amorphous In-Ga-Zn oxide (In:Ga:Zn = 2:1:1), O atom (bonded to 2 In and 2 Zn; 2.57 Å from the defect) at an O vacancy holding one H (charge -1; as H on metal; the missing O was bonded to 1 In, 1 Ga and 2 Zn; nearest metals In at 1.8 Å, Zn at 2.0 Å, Zn at 2.3 Å, Ga at 2.7 Å and Ga at 3.5 Å) / r2SCAN (remark: such values missed their lab check; a learned potential made the glass; it may ionize in a larger cell; metals trap two of the electrons, and in HSE06 such forms are almost never as stable as charge +1) / ¹⁷O quadrupolar coupling constant C_Q 2.17 MHz / electric-field-gradient (EFG) asymmetry η 0.32
antipolar orthorhombic (Pbca) Hf0.5Zr0.5O2 with Sc on 6.25% of the cation sites and compensating vacancies on 1.56% of the O sites, clamped to the polar phase's (001) plane at +1% biaxial strain, in its own lowest orientation, one quasi-random Hf15Zr15Sc2O63 cell / HSE06 on r2SCAN+rVV10 geometries (remark: not checked against measurements) / relative energy (polar Pca2_1 film = 0) -9.4 meV per formula unit
the CsCl-type IrAl(110) / 7.9 C atoms per nm² / CsCl-type IrAl(110) junction, listed from the bottom up, close-packed rows parallel / PBEsol+SOC + Landauer transport (remark: the same calculation in r2SCAN missed its lab check on sharp joins of pure metals; an idealized interface; a lower structure may exist) / area-specific resistance 6.45 fΩ m² / average reflection probability R 66.0 % / ballistic Landauer conductance per unit area 0.1023 ×10¹⁵ S/m²
Nb2Te3 (C2/m, No. 12), r2SCAN structure, axes b < c < a / r2SCAN (remark: without dispersion, so weakly bound layers or chains may lie too far apart) / constant-mean-free-path ρλ (harmonic mean over the three principal axes) 50.3 ×10⁻¹⁶ Ω m²